Simulation summary

r²SCAN predicts that cubic Mn7O12As [F-43m] has a mass per unit volume of 4.97 g/cm3, a signed distance to the hull of all other phases (positive above) of 80 meV/atom, an energy of cohesion of 4.87 eV/atom and a N(EF) of 0.24 per eV per atom.